| Formula | Symmetry | System | Theory | Remark | Result |
|---|---|---|---|---|---|
| m-HfO2 | - | Si-Zr pair (SiHf–ZrHf), charge -1, spin 1/2, about C1 symmetry, nucleus: Zr with 7 O at 2.09 to 2.22 Å, part of the defect, 3.33 Å from the atom with the most spin | hybrid DFT (HSE06) | - | C_Q(⁹¹Zr) 34.2 MHz; η 0.87; Voronoi spin population of the atom 0.007 electrons; atomic d spin population ρ_d (PAW sphere) 0.005 electrons |
| interstitial O at the coincidence interface of IrAl(110) with Ta-terminated WC-type TaN(0001) | - | one solute atom per 1.14 nm², with TaN strained -0.4% and -4.2% to fit a 9:16 surface-cell match at 5.9° rotation | DFT (r2SCAN) | not checked against measurements; an idealized interface, with no sites tried inside the TaN; the host has moments that may be an artifact; the conductor would break within itself first | bulk-to-free-surface segregation energy of an interstitial solute, bulk IrAl to IrAl fracture surface (negative ⇒ segregation favoured) -3.68 eV |
| A-La2O3 | - | Al-Y pair (AlLa–YLa), charge state 0 | DFT (r2SCAN) | such values missed their lab check | initial-state O 1s core-level shift ΔE_B with respect to the perfect crystal for the atom at 1.3 Å from the defect centre 0.17 eV; initial-state O 1s core-level shift ΔE_B with respect to the perfect crystal for the atom at 1.5 Å from the defect centre 0.07 eV; mean initial-state O 1s binding energy shift of 2 atoms at 2.8 Å from the defect centre, relative to the pristine crystal 0.04 eV; mean initial-state O 1s binding energy shift of 2 atoms at 2.9 Å from the defect centre, relative to the pristine crystal 0.12 eV; initial-state O 1s core-level shift ΔE_B with respect to the perfect crystal for the atom at 3.2 Å from the defect centre -0.01 eV; initial-state O 1s core-level shift ΔE_B with respect to the perfect crystal for the atom at 3.3 Å from the defect centre 0.02 eV |
| α-quartz SiO2 | - | Al-Ge pair (AlSi–GeSi), net magnetization 2 μB (q = +1), 1 μB (q = 0), metastable geometry for q = +1 | HISS | the pair isn't bound at some charges; such values missed their lab check | vertical optical emission energy, conduction band to defect, charge +1 before capture 6.80 eV; vertical hole photoionization energy of the defect in charge state +1 2.17 eV |
| amorphous indium zinc oxide with an atomic In:Zn ratio of 1:3 | - | O atom (bonded to 2 In and 2 Zn; 3.06 Å from the defect) at interstitial H (charge -1; as H on metal; nearest metals Zn at 1.6 Å, Zn at 1.7 Å, Zn at 2.7 Å, In at 2.9 Å and Zn at 3.2 Å) | DFT (r2SCAN) | not checked against measurements; a learned potential made the glass; usually not the lowest form at this charge; includes a lasting rearrangement of the glass; without the cell's charged background, about 0.2 eV higher per unit of positive charge; with the core hole its sign may differ | initial-state ΔBE(O 1s) vs. the O mean in the defect-free film 0.42 eV; ΔE_B(O 1s, initial state) with respect to the same site in the defect-free cell -0.10 eV |
| amorphous InGaZnO_x (In/Ga/Zn molar ratio 1/1/2) | - | Zn atom (bonded to 4 O; to 5 O without the defect; 2.42 Å from the defect) at an O vacancy (charge +2; the missing O was bonded to 1 In, 1 Ga and 1 Zn; nearest metals In at 2.2 Å, Ga at 2.3 Å, Zn at 2.4 Å, Zn at 3.2 Å and Zn at 3.3 Å) | HSE06 on r2SCAN geometries | such values missed their lab check; a learned potential made the glass | ⁶⁷Zn quadrupole coupling C_Q (eQV_zz/h) 19.9 MHz |
| orthorhombic ZrPbO3 | - | interstitial C atom (C_i), chemical potentials referenced to the elemental phases | r2SCAN with HSE06 band edges | a lower state may be missing; not checked against measurements | formation energy ΔE_f with the Fermi level at the center of the bandgap 2.17 eV; q minimizing the formation energy E_f(q) at E_F = E_g/2 above the VBM 4 e |
| the aqueous cleavage of the Si-N bond of Si(NHSiH3)F2-NHSiH3 (a cluster model of silicon nitride) by H2F3⁻ | - | 3 further explicit waters, etchant at 1 mol/L, associative path | ωB97M-V/C-PCM//B3LYP-D4 | this method missed its lab check; rough, as its top isn't a saddle; ωB97M-V's Si-N barriers are far below those from measured etch rates | Gibbs free energy barrier at 25 °C (largest rise from the reactants or any preceding minimum) 53.6 kJ mol⁻¹; lg(k/s⁻¹) per bond from Eyring theory at 25 °C and c(etchant) = 1 mol/L 3.4 |
| W–O bond-breaking reaction of the WO3 model cluster WO2(OH)-OWO2OH with AcOH in water | - | 3 extra explicit H2O, [etchant] = 1 M, incoming ligand coordinates to the metal first | LC-ωPBE-D3(BJ)/SMD//B3LYP-D4 | this method missed its lab check; includes the metal's uptake of water; the metal may hold too few waters; forms with a further bridge, which can be much lower, were left out | relative free energy of the product complex (PC) at 25 °C, with the sum of the isolated reactants set to zero -21.4 kJ mol⁻¹ |
| the reaction RuF5* → RuF4* + F* on Ru/Si-terminated CsCl-type RuSi(110) precovered with 10.3 F per nm² | - | 0.97 nm² cell | harmonic transition-state theory on optB88-vdW//rev-vdW-DF2 | the same calculation in rev-vdW-DF2 missed its lab check on clean surfaces' barriers; the layer has a lower arrangement that the search missed; the surface itself rearranges; counts from the reactant's rearranged layer; the top may be too high, as its layer is in a higher form than the reactant's; the search may have missed a lower arrangement of the layer; may include a further rebuilding of the surface; the layer is metastable; any barrier to entering the layer is left out; no saddle was found on the path; may be too fast, as any rise to the separated fragments isn't counted | log₁₀ of the reaction probability per gas-surface collision at 300 °C, without blocking by the layer 0.0 |
| α-Al2O3 | - | interstitial Mo atom (Mo_i), charge +2, spin 1, about S6 symmetry, nucleus: Al with 6 O at 1.81 to 2.03 Å, 2.88 Å from the atom with the most spin, mean of 6 alike | hybrid DFT (HSE06) | the isotropic part lacks core polarization | ²⁷Al Fermi contact coupling A_iso 3.44 MHz; ²⁷Al anisotropic hyperfine constant b (A∥ = a + 2b) 0.72 MHz |
| AlCo | Pm-3m, #221 | under (110)[1-11] shear, all other stress components relaxed | DFT (PBEsol) | - | shear stress (true) at 1.4% applied shear strain 1.38 GPa; shear stress (true) at 3.5% applied shear strain 3.31 GPa; shear stress (true) at 7% applied shear strain 6.10 GPa; shear stress (true) at 10.5% applied shear strain 8.56 GPa; shear stress (true) at 14% applied shear strain 10.6 GPa; shear stress (true) at 17.5% applied shear strain 12.0 GPa |